{"formula": "corundum-type V2O3", "case": "spins ferromagnetic", "xc": "DFT-PBE", "density of states within about 0.4 eV of the Fermi level [states/eV per atom]": 0.537, "spin polarisation near the Fermi level [%]": 41.88, "largest spin moment on one atom [μB]": 1.063, "measured": "V2O3 (R-3c): ordered moment 1.2 μB (for V)"}